Simulation summary

Sr2SnGeTe4 [P2/m]; r2SCAN+rVV10; formation energy from the elements: -1.01 eV/atom
RbPd2O3 [R-3m]; r2SCAN meta-GGA; energy spacing of the two uppermost valence bands: 0.00 eV
Hf2La3O4N3 [No. 44]; r2SCAN meta-GGA; cohesive energy with SOC: 6.92 eV/atom
Ga9Mn2Y3 [No. 71]; r2SCAN meta-GGA; bulk modulus: 84 GPa
NiMoZrHf [No. 216]; r2SCAN meta-GGA; interband imaginary permittivity ε″ at 3 eV: 14; interband imaginary permittivity ε″ at 5 eV: 11
VBa2RbF8 [No. 10]; r2SCAN+U shifted to the HSE06 gap; refractive index at 589 nm in a direction 27° from the a axis: 1.48; n (λ = 589 nm, E at 37° to c): 1.51; index of refraction for b-polarized light (589 nm): 1.52
GaCa3N3 [No. 176]; r2SCAN meta-GGA; energy spacing of the two uppermost valence bands: 0.04 eV
orthorhombic SnF2; r2SCAN meta-GGA; average net Bader charge per Sn atom: 1.61 e; average net Bader charge per F atom: -0.80 e
RuNi4W [No. 216]; r2SCAN meta-GGA; Re(ε) at 633 nm: -7.8; imaginary permittivity ε″ at 633 nm: 37
Ra2HgF6 [Immm]; r2SCAN with spin–orbit coupling; SOC-corrected r2SCAN band gap: 3.41 eV
HfAgRbSeS2 [No. 11]; r2SCAN+rVV10; EFG tensor eigenvalue Vzz for Hf: -13.0 ×10²¹ V/m²; EFG asymmetry parameter η at the Hf site: 0.50; Hf quadrupolar coupling constant CQ (absolute value): 1056 MHz; Hf NQR frequency ν_NQR (highest line): 220 MHz; EFG tensor eigenvalue Vzz for Se: 10.5 ×10²¹ V/m²; EFG asymmetry parameter η at the Se site: 0.67
AgLaCa2S4 [No. 10]; r2SCAN meta-GGA; formation energy from the elements: -1.98 eV/atom